Formula; Symmetry; Functional; Excess enthalpy over a mechanical mixture of R3m MgCdTe₂ and R3m MgZnTe₂ [meV/atom]
Mg₂ZnCdTe₄; Pm; PET-OMat-S (machine-learned potential); 1.815